First-principles data

Crystal & Space group & Method & Calculated least direct gap [eV] \\
\hline
Li2TlAlS4 & I-42m & DFT-HSE06 & 2.52 \\
LiAlC & No. 62 & DFT-HSE06 & 1.66 \\
H3SI & R3m & DFT-HSE06 & 4.80 \\
LiBi2InTe4 & R-3m & DFT-HSE06 & 0.49 \\